Ir-Al compound IrAl (Pm-3m), vanadium diffusing by the vacancy mechanism, substitutional on the Al site, paired with V_Al / RPBE on r2SCAN geometries (remark: the same calculation in r2SCAN missed its lab check) / activation energy for diffusion with a frozen-in vacancy concentration 3.06 eV